r²SCAN+D3(BJ) run on InGaSe2, sheet, two layers, turned 180°, Se over Se finished: calculated Eg^dir = 1.691 eV
PBEsol run on SrFeCoP2 (space group I-4m2) finished: C33 = 112.8 GPa, C44 = 54.19 GPa, highest phonon frequency at q = 0 for the cell used in the calculation = 418.1 cm^-1, Poisson's ratio (Voigt–Reuss–Hill average) = 0.236, polycrystalline longitudinal sound velocity = 5.856 km s⁻¹, polycrystalline shear wave velocity = 3.441 km s⁻¹
PBEsol run on Pb2CdS3 (space group Immm) finished: ΔHf = -0.54 eV atom⁻¹
PBEsol run on V5Pt (space group Cmmm) finished: average volume per atom = 13.2 Å3/atom